Computed values

1. otherwise clean Si(001)-(2×1) surface, reaction C(CH3)3* → H* + CH2C(CH3)2(g) (β-hydride elimination; the group's β H atom goes to a surface Si atom that is two bonds from its site) at the two atoms of one dimer (Si-C(CH3)3 and Si-H), 2.36 nm² surface cell: rev-vdW-DF2//r²SCAN+rVV10 (remark: not checked against measurements; a state with two lone dangling bonds may have a lower, spin-polarized form) energy change of reaction, final state = separated products 1.85 eV, surface reaction energy excluding product desorption 0.78 eV, E_des of the gaseous product 1.07 eV